Computed values

Q: What does rev-vdW-DF2 give for (110)-oriented γ-TiAl with Al(N(CH₃)₂)3Br adsorbed on its Al-terminated surface?
A: The Bader net charge Q_ads is -1.15 e, the Δφ on adsorption at 1.83 nm² per adsorbate is -0.25 eV and the upper end of the adsorbate's harmonic vibrational spectrum is 3067 1/cm.

Task: estimate the rev-vdW-DF2 result for CH₃C(C)CHC(CH₃)CO adsorbed on the Ru(0001) surface.
Answer: Bader net charge Q_ads -1.09 e, Δφ on adsorption at 1.02 nm² per adsorbate -0.71 eV and upper end of the adsorbate's harmonic vibrational spectrum 3015 1/cm

Q: What does rev-vdW-DF2 give for NH₂NH on Mo(110) with 3.6 preadsorbed Br atoms per nm² (cell cross-section 1.12 nm^2)?
A: The Bader net charge Q_ads is -0.48 e, the work function change upon adsorption, ΔΦ is -0.51 eV and the upper end of the adsorbate's harmonic vibrational spectrum is 3336 1/cm.

Task: estimate the r²SCAN+rVV10 result for SiH2(NHtBu)2 adsorbed on bare α-quartz SiO2(0001), closed by siloxane bridges (associative (non-dissociative) adsorption at 0.70 nm⁻²).
Answer: sum of the net atomic Bader charges over the adsorbate 0.02 e and adsorption-induced change in vacuum level, ΔE_vac -0.02 eV

Task: estimate the rev-vdW-DF2 result for Al(N(CH3)2) adsorbed on Al-terminated RuAl(100).
Answer: Bader net charge Q_ads -0.63 e, Δφ on adsorption at 1.07 nm² per adsorbate 0.15 eV and upper end of the adsorbate's harmonic vibrational spectrum 3001 1/cm

Q: What does r²SCAN+rVV10 give for NEt3 adsorbed on amorphous Si2N2O with 1.7 NH2, 3.4 OH and 3.4 NH per nm² (coverage 0.85 per nm², intact) (remark: one small patch, and a learned potential made the glass; the surface is metastable, as it has a lower form)?
A: The sum of the net atomic Bader charges over the adsorbate is 0.08 e and the adsorption-induced change in vacuum level, ΔE_vac is -0.49 eV.

Task: estimate the rev-vdW-DF2 result for cyclo[CH2CH2CH2CHCHCH] adsorbed on Rh(211).
Answer: Bader net charge Q_ads -0.05 e, Δφ on adsorption at 1.07 nm² per adsorbate -0.75 eV and upper end of the adsorbate's harmonic vibrational spectrum 3053 1/cm

Q: What does r²SCAN+rVV10 give for H2 adsorbed on chlorinated rutile TiO2(110), with 2.6 terminal Cl and 2.6 bridging Cl per nm² (coverage 0.87 per nm², intact)?
A: The sum of the net atomic Bader charges over the adsorbate is 0.02 e and the adsorption-induced change in vacuum level, ΔE_vac is -0.07 eV.

Q: What does r²SCAN+rVV10 give for CF₂ on the aminated (001) surface of monoclinic HfO₂, carrying 3.8 bridging NH₂ and 3.8 bridging OH groups per nm² (associative (non-dissociative) adsorption at 0.95 nm⁻²) (remark: the surface is metastable, as it has a lower form; at best metastable, as a reacted form is lower in r2SCAN+rVV10; a bond of the surface opens)?
A: The sum of the net atomic Bader charges over the adsorbate is -0.29 e and the adsorption-induced change in vacuum level, ΔE_vac is 0.64 eV.

Task: estimate the rev-vdW-DF2 result for CHNHC adsorbed on the Ir(111) surface.
Answer: Bader net charge Q_ads -0.19 e, Δφ on adsorption at 1.03 nm² per adsorbate -1.19 eV and upper end of the adsorbate's harmonic vibrational spectrum 3399 1/cm

Q: What does r²SCAN+rVV10 give for adsorbed HCOOH on clean CoSi₂(111) with a Si–Co–Si triple layer as the outermost layer (associative (non-dissociative) adsorption at 0.91 nm⁻²) (remark: at best metastable, as a reacted form is lower in r2SCAN+rVV10)?
A: The sum of the net atomic Bader charges over the adsorbate is -0.19 e and the adsorption-induced work function change is -0.94 eV.

Task: estimate the r²SCAN+rVV10 result for SiH₃Cl adsorbate on a bare α-Al₂O₃(0001) slab (associative (non-dissociative) adsorption at 0.73 nm⁻²) (remark: partly dissociated, with a bond stretched by over 18%; at best metastable, as a reacted form is lower in r2SCAN+rVV10; a bond of the surface opens).
Answer: sum of the net atomic Bader charges over the adsorbate 0.00 e and adsorption-induced change in vacuum level, ΔE_vac 0.09 eV

Q: What does rev-vdW-DF2 give for CHCHC(ads) on Mo₃Si(110) with Si termination?
A: The Bader net charge Q_ads is -1.98 e, the Δφ on adsorption at 1.35 nm² per adsorbate is -0.13 eV and the upper end of the adsorbate's harmonic vibrational spectrum is 3057 1/cm.

Task: estimate the r²SCAN+rVV10 result for SiH₂Cl₂/a-Si₃N₄ (4.3 NH₂ nm⁻², 4.3 NH nm⁻²) (associative (non-dissociative) adsorption at 0.86 nm⁻²) (remark: one small patch, and a learned potential made the glass; the surface is metastable, as it has a lower form).
Answer: sum of the net atomic Bader charges over the adsorbate -0.05 e and adsorption-induced change in vacuum level, ΔE_vac 1.11 eV

Q: What does r²SCAN+rVV10 give for N₂ on mono-H-terminated Ge(100)-(2×1), both dimer atoms carrying one H each (associative (non-dissociative) adsorption at 0.78 nm⁻²)?
A: The sum of the net atomic Bader charges over the adsorbate is -0.03 e and the adsorption-induced change in vacuum level, ΔE_vac is 0.02 eV.

Task: estimate the r²SCAN+rVV10 result for thiophene adsorbed on TiN(111), with a full layer of O in the places of the next N, and H on one O in three (associative (non-dissociative) adsorption at 1.08 nm⁻²) (remark: an idealized termination).
Answer: sum of the net atomic Bader charges over the adsorbate 0.05 e and adsorption-induced work function change -0.05 eV